crystal; symmetry; case; theory; ΔE_sub [eV]
C3GeSi3Sn; P3m1, trigonal; Sb on the Ge site, 1 of 4 replaced; PET-OMat-S (machine-learned potential); 1.14